Calculated properties

r2SCAN-D4//ωB97X-D3(BJ) run on reactant complex of the protolysis reaction Ta(N(CH₃)₂)5 + N₂H₄ → Ta(N(CH₃)₂)4(NH₂NH) + HN(CH₃)₂ in the gas phase, spin multiplicity 1 (remark: not checked against measurements) finished: ΔH_298 with respect to the isolated reactants = -52.3 kJ/mol
harmonic transition-state theory on rev-vdW-DF2 run on elementary step SiCl₄* → SiCl₃* + Cl* on the Si termination of TaSi₂(101̄2) at 15.7 nm⁻² F precoverage, supercell area of 1.53 nm² (remark: this method missed its lab check on clean surfaces' barriers; the layer has a lower arrangement that the search missed; the barrier may be far too high, as the path may not begin at the reactant's lowest pose; the surface itself rearranges; counts from the reactant's rearranged layer; the top may be too high, as its layer is in a higher form than the reactant's; the search may have missed a lower arrangement of the layer; may include a further rebuilding of the surface; may be too fast, as any rise to the separated fragments isn't counted) finished: log10(reaction probability per collision from the gas) at 300 °C, site blocking by the layer ignored = -19.7
r2SCAN on r2SCAN+rVV10 geometries run on 2H-MoTe₂ (space group P63/mmc) doped with 1.6×10²¹ cm⁻³ sulfur occupying 6.25% of the tellurium sites, ordered uncharged dopants in a bulk layered crystal, r2SCAN+rVV10-optimized lattice of the undoped material, spin-orbit effects ignored (remark: not checked against measurements) finished: number of free carriers per dopant atom in the host bands = 0.00
HSE06 hybrid DFT run on diamond cubic Si [Fd-3m], Au on Si's site next to Ge on Si's site, charge +1, spin 1, about Cs symmetry (remark: the ground state is unsure) finished: spin population summed over all Au atoms = 0.34 electrons, spin population summed over all Ge atoms = 0.03 electrons, spin population summed over all Si atoms = 1.62 electrons